Calculated properties

Within DFT (PBE), the (110) Ni2ZnCu surface (space group Fm-3m, No. 225) (4.0-Å-thick slab) (remark: doubtful: it includes the strain energy of another functional's geometry) is found to have a surface formation energy of 1.5 J/m².

RuGe (space group Pm-3m, No. 221) was studied in PET-OMAD-S (machine-learned potential), where its compression modulus equals 217 GPa.